Simulation summary

crystal  symmetry  functional  remark  ΔE_mix vs. Fm-3m Cs2AgInBr6 and Fm-3m Cs2AgInCl6 [meV per atom]
Cs2AgInBr2Cl4  I4/mmm, #139  PBEsol  doubtful: the cell and its end members may not have kept one structure  5.673